Calculated properties

crystal	space group	system	functional	result
YPtGa4	Cmcm	(110) surface, 8.1 Å film	DFT (r2SCAN)	N(E) within ~0.2 eV of E_F 0.445 states/eV per atom
hexagonal Sc6Zr2Ag	P-62m, #189	-	DFT (PBEsol)	N(E) within ~0.2 eV of E_F 1.174 states/eV per atom; polycrystalline shear modulus in the Voigt-Reuss-Hill approximation 34.15 GPa; E_VRH 88.44 GPa; stiffness matrix element C11 119.3 GPa; stiffness matrix element C12 53.68 GPa; stiffness matrix element C13 45.79 GPa
SnGeSi4	P3m1	In substituting for Ge (next to 1 Ge and 3 Si), 1 in 6	PET-OMAD-S (machine-learned potential)	substitutional energy 0.52 eV
X2-yttrium oxyorthosilicate	C2/c, #15	Y-site Pb (Pb_{Y}) (6-fold site), 1-in-8 replacement	optB88-vdW	net magnetic moment of the simulation cell (spin only) 0.999 μ_B; highest spin magnetic moment among all atomic sites 0.246 μ_B